First-principles data

crystal, symmetry, system, theory, remark, result
intermetallic MgLaNiAl, -, "(110)-oriented film, about 8 Å thick (on the ordered crystal's own axes), with In for the outermost Al", HSE06, -, WF 4.0 eV
intermetallic Co₃NiCu₄, "Fmm2, No. 42", -, PET-OMat-S (machine-learned potential), -, polycrystalline transverse sound velocity 2.496 km s⁻¹; θD from the mean sound velocity 371.6 K
LiSnBr3, R3c, "(11-20) surface, 7.2 Å film", HISS, -, ionization potential 6.9 eV
magnesium metasilicate ilmenite, -, "oxygen-site carbon, 1 in 42", PBEsol, doubtful: the cell isn't fully relaxed, substitutional energy 9.4 eV